First-principles data

crystal & space group & method & volume [Å³/atom] \\
\hline
Co10Ni3Si30 & R-3m & r²SCAN & 13.4 \\
Ti4Co2Ge3 & Amm2 & r²SCAN & 14.6 \\
Ba₂La₂As₃ & R-3m & optB86b-vdW & 37.1 \\
CsLi₃Ba₃Pt₃ & P4/nmm & r2SCAN+rVV10 & 30.5 \\